compound, space group, system, method, remark, result
MnFe3PtNi, Pmm2, at 7.5 GPa, PBEsol, doubtful, calculated Eg 0.00 eV
monoclinic Pb3STeSe, "C2/m, #12", +1.2% biaxial strain in the (100) plane, PBEsol, doubtful: the gap is so narrow that the bands may be inverted, hole effective mass mh* harmonically averaged over directions 0.114 m_e
monoclinic MgCa4SrSe6, "C2/m, #12", -, HSE06, -, "calculated direct gap Eg,dir 3.586 eV; median energy of optical transitions 6.887 eV"
BaBe2MgB2O6F2, P-3, -, HSE06+BSE, -, Eb^exc of the direct-exciton ground state 1.812 eV; energy of the lowest optically active exciton 6.889 eV; n(589 nm) with excitonic effects 1.692
rhombohedral Sn4CuAu2, "R-3m, #166", -, HISS, -, V/N 22.6 A^3/atom
tetragonal Sn3InNi2, "P4_2/mcm, #132", -, PBEsol, -, E_form -0.23 eV/atom
trigonal HgGeTeO6, "P312, #149", -, r²SCAN-L, -, E_form -1.14 eV/atom
face-centered cubic Ta, -, -, LDA, -, density of electronic states g(E) within roughly 0.2 eV on either side of the Fermi level 1.207 states/eV per atom; mean Fermi velocity ⟨vF⟩ 5.832 10⁵ m/s
MgPt2Ni, P4/mmm, spins alternating (100) planes, mBEEF, -, density of electronic states g(E) within roughly 0.4 eV on either side of the Fermi level 0.672 states/eV per atom; maximum local spin moment 0.976 μB
AuZn5, F-43m, -, OFR2, -, E_form 0.01 eV/atom
tetragonal Co3Ir4V, "I4/mmm, #139", -, PBEsol, -, total magnetic moment per atom 0.20 μB per atom
hexagonal Ni3HoB2, "P6/mmm, #191", -, PBEsol+SOC, not the ground state, total magnetic moment per atom 0.60 μB per atom
Ni5Al, Pmmn, -, PBEsol, -, polycrystalline longitudinal sound velocity 6.383 km s⁻¹; transverse sound velocity vt of the polycrystalline aggregate 3.358 km s⁻¹; elastic-constant Debye temperature TD 507.1 K
tetragonal Ni2GeSi, "P4/nmm, #129", -, LDA, -, E_form -0.41 eV/atom
monoclinic C4H8N2OS, "P2_1/c, #14", at 4 GPa, HSE06+D3(BJ), -, calculated Eg 3.87 eV
Ta2NiPt, Pmm2, at 2 GPa, r2SCAN, -, unit-cell parameter a 2.741 Å; b-axis length 4.526 Å; c-axis lattice parameter 4.885 Å; theoretical density 16.87 g cm⁻³; avg. NN distance rNN 2.717 Å; average nearest-neighbor distance at the 12-coordinate Ta site 2.785 Å